LDA gives (Gd, Ta) co-doped monoclinic HfO2 (P21/c) with 12.5% Gd and 12.5% Ta on the cation sites (fully relaxed, single Hf24Gd4Ta4O64 SQS) (remark: not checked against measurements) an energy referenced to the polar Pca21 structure of -25.9 meV per formula unit.
r2SCAN+rVV10 gives non-polar orthorhombic (Pbcn) HfO2 with Y on 12.5% of the cation sites and F on 6.25% of the anion sites (stress-free, one quasi-random Hf28Y4O60F4 cell) (remark: not checked against measurements) an energy referenced to the polar Pca21 structure of 68.7 meV per formula unit.
PBEsol predicts that tetragonal ZrO2 in P42/nmc with La at 6.25% and Ti at 3.12% of the cation sites and O vacancies at 1.56% of the O sites for charge neutrality (fully relaxed, single Zr29La2TiO63 SQS) (remark: the same calculation in r2SCAN+rVV10 missed its lab check) has an energy referenced to the polar Pca21 structure of -12.9 meV per formula unit.
r2SCAN+rVV10 predicts that tetragonal (P42/nmc) HfO2 with Y on 12.5% of the cation sites and compensating vacancies on 3.12% of the O sites, with the dopants filling adjacent cation planes in turn, normal to the polar phase's a axis (stress-free, Hf28Y4O62 cell) (remark: this method missed its lab check; the tetragonal cell is distorted, and is tetragonal only on average) has an energy referenced to the polar Pca21 structure of -20.1 meV per formula unit.
r2SCAN+rVV10 gives aluminum and silicon co-doped monoclinic Hf0.5Zr0.5O2 (P21/c) on 12.5% and 6.25% of cation sites respectively, with 3.12% of O sites vacant for charge compensation (fully relaxed, single Hf13Zr13Al4Si2O62 SQS) (remark: not checked against measurements; the polar phase is strongly distorted) an energy referenced to the polar Pca21 structure of -80.1 meV per formula unit.
PBEsol predicts that ZrO2 in the antipolar Pbca structure with a cation-site Ti doping level of 9.38% (fully relaxed, single Zr29Ti3O64 SQS) (remark: not checked against measurements) has an energy referenced to the polar Pca21 structure of -5.1 meV per formula unit.
r2SCAN gives HfO2 in the antipolar Pbca structure with a cation-site Ce doping level of 12.5% (fully relaxed, single Hf28Ce4O64 SQS) (remark: not checked against measurements) an energy referenced to the polar Pca21 structure of -5.3 meV per formula unit.
r2SCAN+rVV10 gives P42/nmc tetragonal HfO2, Ba on 9.38% of cation sites, compensating O vacancies on 4.69% of O sites (fully relaxed, single Hf29Ba3O61 SQS) (remark: this method missed its lab check; a more distorted form of the stress-free polar phase is lower; the tetragonal cell is distorted, and is tetragonal only on average) an energy referenced to the polar Pca21 structure of -66.8 meV per formula unit.
r2SCAN+rVV10 predicts that lanthanum and scandium co-doped monoclinic Hf0.5Zr0.5O2 (P21/c) on 3.12% and 3.12% of cation sites respectively, with 1.56% of O sites vacant for charge compensation (fully relaxed, single Hf15Zr15LaScO63 SQS) (remark: not checked against measurements) has an energy referenced to the polar Pca21 structure of -24.9 meV per formula unit.
r2SCAN+rVV10 predicts that non-polar orthorhombic (Pbcn) HfO2 with La on 3.12% of the cation sites and Nb on 3.12% of the cation sites (stress-free, one quasi-random Hf30LaNbO64 cell) (remark: not checked against measurements) has an energy referenced to the polar Pca21 structure of 56.0 meV per formula unit.
r2SCAN gives monoclinic Hf0.5Zr0.5O2, space group P21/c, doped with indium (12.5% of cation sites) and containing 3.12% compensating oxygen vacancies (fully relaxed, single Hf14Zr14In4O62 SQS) (remark: not checked against measurements) an energy referenced to the polar Pca21 structure of -47.3 meV per formula unit.
PBEsol predicts that O-deficient t-Hf0.75Zr0.25O2 (P42/nmc) with 4.69% of O sites vacant and uncompensated (fully relaxed, single Hf24Zr8O61 SQS) (remark: the same calculation in r2SCAN+rVV10 missed its lab check) has an energy referenced to the polar Pca21 structure of 53.1 meV per formula unit.
LDA predicts that monoclinic (P21/c) Hf0.5Zr0.5O2 with In on 3.12% of the cation sites and Ta on 3.12% of the cation sites (stress-free, one quasi-random Hf15Zr15InTaO64 cell) (remark: not checked against measurements) has an energy referenced to the polar Pca21 structure of -41.2 meV per formula unit.
HSE06 on r2SCAN+rVV10 geometries gives ZrO2 in the monoclinic P21/c phase, Al substituting on 12.5% of cation sites and F on 6.25% of anion sites (fully relaxed, single Zr28Al4O60F4 SQS) (remark: not checked against measurements; the polar phase is strongly distorted; a more distorted form of the stress-free polar phase is lower) an energy referenced to the polar Pca21 structure of -66.7 meV per formula unit.
HSE06 on r2SCAN+rVV10 geometries gives antipolar orthorhombic (Pbca) HfO2 with Lu on 6.25% of the cation sites and Ta on 6.25% of the cation sites (stress-free, one quasi-random Hf28Lu2Ta2O64 cell) (remark: not checked against measurements) an energy referenced to the polar Pca21 structure of -12.8 meV per formula unit.
r2SCAN predicts that antipolar orthorhombic (Pbca) HfO2 doped with 6.25 cat.% Al, charge-compensated by oxygen vacancies on 1.56% of the O sites (fully relaxed, single Hf30Al2O63 SQS) (remark: not checked against measurements) has an energy referenced to the polar Pca21 structure of 2.8 meV per formula unit.